Relaxed structures from a DFT study of the aqueous cleavage of the Si-O bond of Si(OH)2F-OSi(OH)3 (a cluster model of SiO2) by F⁻; 4 further explicit waters

They can include metastable forms and fragments. Learned potentials proposed many of the starting structures.

The reactants' complex (2 F, 13 H, 10 O and 2 Si atoms, charge -1, singlet), relaxed in B3LYP-D4 in a continuum of water:
27
pbc="F F F"
O -0.985 2.193 -1.838
Si 0.2 1.17 -1.396
O 1.312 1.187 -2.589
O 0.947 1.58 -0.005
O -0.456 -0.328 -1.234
Si -0.324 -1.785 -0.544
O -1.446 -2.006 0.588
O 1.199 -2.071 -0.04
F -0.566 -2.872 -1.707
F -2.496 0.063 1.515
O 3.029 -0.827 -1.836
O -0.216 0.904 2.318
O 1.682 -1.077 2.364
O -3.154 1.811 -0.303
H 3.263 -1.459 -2.533
H 2.025 0.514 -2.454
H 0.505 1.392 0.865
H -1.914 -1.183 0.967
H 1.441 -1.722 0.87
H -2.927 1.125 0.387
H 2.486 -1.343 -1.2
H -1.144 0.609 2.074
H -0.309 1.574 3.011
H 1.018 -0.348 2.443
H 2.545 -0.635 2.396
H -3.889 1.43 -0.807
H -1.828 2.103 -1.311

The products' complex (2 F, 13 H, 10 O and 2 Si atoms, charge -1, singlet), relaxed in B3LYP-D4 in a continuum of water:
27
pbc="F F F"
O 3.423 -1.983 -1.875
Si 2.124 -1.391 -1.065
O 2.048 0.176 -1.518
O 2.389 -1.542 0.543
O 0.825 -2.263 -1.538
Si -1.094 2.041 -0.524
O -1.761 3.542 -0.205
O 0.442 1.656 0.02
F -1.818 1.471 0.942
F -0.408 2.608 -1.998
O -1.577 -1.742 -0.507
O -1.969 0.86 -1.351
O -1.581 -0.891 2.18
O 0.965 0.035 2.213
H 3.526 -2.944 -1.934
H 1.465 0.78 -0.982
H 1.883 -0.979 1.183
H -1.553 4.2 -0.883
H 0.521 1.202 0.888
H -0.061 -2.083 -1.113
H -1.584 -1.652 0.468
H -1.818 0.879 -2.308
H -1.768 -0.828 -0.827
H 1.333 0.326 3.06
H -2.201 -1.084 2.9
H 0.09 -0.378 2.412
H -1.843 -0.016 1.818

An intermediate (2 F, 13 H, 10 O and 2 Si atoms, charge -1, singlet), relaxed in B3LYP-D4 in a continuum of water:
27
pbc="F F F"
O 1.586 -0.607 1.185
Si 1.224 -0.596 -0.419
O 2.433 0.187 -1.187
O 1.167 -2.13 -0.973
O -0.188 0.154 -0.691
Si -1.734 0.476 -0.202
O -2.53 1.764 -0.899
O -2.404 -0.526 0.974
F -1.222 1.521 1.059
F -2.389 -0.59 -1.448
O 2.608 2.801 -0.45
O -0.959 -2.586 -2.57
O -0.47 -1.413 2.734
O 1.32 2.136 1.882
H 0.882 -0.96 1.794
H 2.561 1.146 -0.967
H 0.432 -2.348 -1.605
H -3.007 1.529 -1.708
H -2.869 -1.292 0.607
H 3.508 3.1 -0.25
H 2.17 2.69 0.432
H -1.523 -1.853 -2.235
H -0.792 -2.372 -3.5
H -0.548 -2.377 2.804
H -1.233 -1.134 2.173
H 1.599 1.198 1.839
H 0.377 2.08 1.624
